DFT results

When lithium hydrosulfide (No. 40) is calculated with PET-OMAD-S (machine-learned potential), the heat of formation is -0.79 eV/atom. As measured, LiHS (phase not stated) has a formation enthalpy of -254.4 kJ/mol, or -0.8789 eV/atom.
When HfSiC2 (P3m1) (+1% uniaxial strain along [0001]) is calculated with BLYP, the computed VBM–CBM gap is 1.25 eV.
We ran HSE06 on K2O4RbRe (No. 82) (biaxial ε∥ = +0.8%, (001) plane) and found that its lowest optical phonon frequency at Γ (imaginary shown as negative) is 72.34 cm-1.
We ran PBEsol on Co2PtTi (No. 123) (biaxial ε∥ = -1.5%, (001) plane) (remark: doubtful: the cell isn't fully relaxed) and found that its lowest optical phonon frequency at Γ (imaginary shown as negative) is 156.2 cm-1.
When ZnHfO3 (R3c) is calculated with SCAN+rVV10, the average volume per atom is 11.3 Å³ per atom.
When hexagonal GaInO3 (biaxial ε∥ = -0.8%, (11-20) plane) is calculated with optPBE-vdW, the computed Eg^dir is 1.603 eV. In the lab, unstrained GaInO3 (β-Ga2O3 type, C2/m) shows a band gap of 3.3 eV (approximate).
We ran PET-OMat-S (machine-learned potential) on O6Pt2Zr (No. 162) and found that its average volume per atom is 11.8 Å³ per atom.
We ran BEEF-vdW on CoNi2Y3 (No. 123) and found that its net spin moment is 0.08 μB/atom.
We ran r2SCAN on CdMgS4Zn2 (No. 111) and found that its lowest optical phonon frequency at Γ (imaginary shown as negative) is 70.88 cm-1, its orientation-averaged phonon thermal conductivity at 300 K is 11.11 W/m·K, its 300 K lattice thermal conductivity (LTC) transverse to the c axis is 11.49 W/m·K, its phonon thermal conductivity along the c-axis at 300 K is 10.35 W/m·K and its κl,avg (300 K, no isotope scattering) is 11.62 W/m·K.
We ran PET-OMat-S+D3(BJ) (machine-learned potential) on S3Se3SnW2 (No. 8) and found that its lowest optical phonon frequency at Γ (imaginary shown as negative) is 58.08 cm-1.
We ran r2SCAN on Ag4H5Li (No. 87) and found that its lowest optical phonon frequency at Γ (imaginary shown as negative) is -115.5 cm-1.
When AgCaO4Sb (No. 82) is calculated with AM05, the reciprocal of the direction-averaged inverse hole effective mass is 5.688 m₀.
We ran PBEsol on tungsten monohydride (No. 194) (-4.5% biaxial (0001) strain at constant perpendicular cell length) and found that its N(E) within ~0.2 eV of EF is 0.328 states/eV per atom, its average vF is 5.195 10⁵ m/s, its strain-induced change in total energy is 92.84 meV/atom and its mean in-plane stress (negative in compression) is -41.99 GPa.
When Ga2O11Si3Sn (No. 1) is calculated with rVV10, the heat of formation is -2.29 eV/atom.
We ran HSEsol on S6TaV2 (No. 148) and found that its net spin moment is 0.33 μB/atom.
When Cu2Ni (No. 164) (uniaxial strain ε = +2.25% along [11-20]) is calculated with CHGNet 0.3.0 (machine-learned potential), the average volume per atom is 11.5 Å³ per atom.
When Pb5S5SnTe (No. 156) is calculated with optB88-vdW, the computed VBM–CBM gap is 0.33 eV.
When WSiC2 (Pmc21) is calculated with LDA, the N(E) within ~0.2 eV of EF is 0.315 states/eV per atom.
When GeSi4Sn3 (No. 146) is calculated with MACE-MPA-0 (machine-learned potential), the heat of formation is 0.28 eV/atom.
When AuCdNaS2Se2Si (No. 1) is calculated with TASK, the electron band mass is 0.35 m₀.
When LiRhSe2 (No. 164) is calculated with r2SCAN (remark: doubtful), the electron band mass is 0.54 m₀.
When InLiO6Si2 (No. 21) is calculated with r2SCAN (remark: doubtful), the reciprocal of the direction-averaged inverse hole effective mass is 2.411 m₀.
We ran vdW-DF3-opt2 on CTi4 (No. 141) and found that its computed VBM–CBM gap is 0.00 eV.
When Al2As5In4P (No. 156) is calculated with r2SCAN, the electron band mass is 0.07 m₀.
When BeCdSeTe (No. 9) is calculated with SevenNet-0 (machine-learned potential), the average volume per atom is 25.6 Å³ per atom.
We ran r2SCAN+SOC on Al4Pt2Ru (No. 166) (remark: doubtful: it includes the strain energy of another functional's geometry) and found that its heat of formation is -1.02 eV/atom.
When Mg3HgO4 (P-43m) is calculated with HSE06, the computed Eg^dir is 2.536 eV.
We ran LDA on CsKO4P2 (No. 5) and found that its average volume per atom is 17.7 Å³ per atom.
We ran HSE06 on B2 iron monosilicide and found that its average volume per atom is 10.0 Å³ per atom.
We ran HSEsol on CuInMgTi (No. 99) and found that its N(E) within ~0.2 eV of EF is 0.508 states/eV per atom and its average vF is 4.013 10⁵ m/s.
We ran r2SCAN on Al4In3P4Sb3 (No. 160) and found that its average volume per atom is 26.2 Å³ per atom.
We ran HSE06 on AgKSe4TaTl (No. 23) and found that its electron band mass is 0.76 m₀.